{"compound": "SrMg4O5", "space_group": "Pmmn", "system": "no spin", "method": "r²SCAN", "energy of formation [eV/atom]": -2.90}
{"compound": "TiMoCo2Ge2", "space_group": "P-4m2", "method": "r²SCAN+rVV10", "density [g/cm³]": 7.83, "cohesive energy [eV/atom]": 5.27}
{"compound": "In2AlAsP2", "space_group": "P1", "method": "r²SCAN+rVV10", "calculated least direct gap [eV]": 1.47}
{"compound": "FeCuGa", "space_group": "Cmcm", "method": "r²SCAN", "net moment [μB/atom]": 0.00}
{"compound": "MgNb4FeGa18", "space_group": "Cmmm", "system": "double counting: fixed, bands: r2scan, kelvin: 600", "method": "r²SCAN+DMFT at 600 K with a fixed double counting, paramagnetic", "paramagnet's gap by DMFT [eV]": 0.0, "paramagnet's largest lasting local moment along one axis by DMFT [μB]": 1.70, "largest instantaneous local moment along one axis by DMFT [μB]": 2.29}
{"compound": "YTiRuO6", "space_group": "P-31c", "system": "double counting: following, bands: pbesol, kelvin: 600", "method": "PBEsol+DMFT at 600 K", "magnetic ions' share of the states at the poorer edge of the gap by DMFT, taken as 0 if there is no gap or a wide band sets it [%]": 51}
{"compound": "Mg2MnRuN4", "space_group": "P21/m", "method": "r²SCAN", "largest atomic moment [μB]": 2.61, "lead of parallel spins over the best other order [meV per magnetic atom]": -5}
{"compound": "K5Hf3Ti4Te14", "space_group": "P-3m1", "system": "double counting: fixed, bands: r2scan, kelvin: 600", "method": "r²SCAN+DMFT at 600 K with a fixed double counting, paramagnetic", "paramagnet's gap by DMFT [eV]": 0.0, "paramagnet's largest lasting local moment along one axis by DMFT [μB]": 1.04, "largest instantaneous local moment along one axis by DMFT [μB]": 1.72}